## Pb2SnO4 (lead tin oxide) (Pbam), (0 0 1) facet, atoms: as cut, against: water
r²SCAN+rVV10 results
semilocal ionisation energy: 5.59 eV
semilocal electron affinity: 2.94 eV